Calculated properties

compound	space group	case	theory	result
Ni2MnTeO6	R3	-	r²SCAN	calculated density 6.12 g/cc; atomisation energy per atom 4.52 eV/atom
NaMn3O4	Pm-3m	-	r²SCAN	calculated density 5.09 g/cc; signed distance to the hull of all other phases (positive above) 127 meV/atom; atomisation energy per atom 4.63 eV/atom; Fermi-level density of states 0.23 per eV per atom
ScFe6Be6	Immm	-	r²SCAN	calculated density 5.25 g/cc; signed distance to the hull of all other phases (positive above) 142 meV/atom; atomisation energy per atom 4.27 eV/atom; Fermi-level density of states 0.38 per eV per atom
CdCo2F6	Immm	-	r²SCAN+rVV10	calculated density 5.77 g/cc; signed distance to the hull of all other phases (positive above) 42 meV/atom; atomisation energy per atom 4.16 eV/atom
LuAu2Cd	Fm-3m	-	r²SCAN	calculated density 14.17 g/cc; signed distance to the hull of all other phases (positive above) 3 meV/atom; atomisation energy per atom 3.75 eV/atom; Fermi-level density of states 0.42 per eV per atom
UCo2BeSi	P4/nmm	spin-paired calculation	r²SCAN	calculated density 9.96 g/cc; atomisation energy per atom 4.94 eV/atom; Fermi-level density of states 0.922 per eV per atom
LaTiOsO6	P42/m	-	r²SCAN	calculated density 6.76 g/cc; atomisation energy per atom 6.35 eV/atom
ZrNbAl4	F-43m	-	r²SCAN	calculated density 4.86 g/cc; signed distance to the hull of all other phases (positive above) 55 meV/atom; atomisation energy per atom 4.89 eV/atom; Fermi-level density of states 0.34 per eV per atom